In4Cu2Sr3 (C2/m) was studied in DFT-PBEsol, where its K0 equals 42 GPa.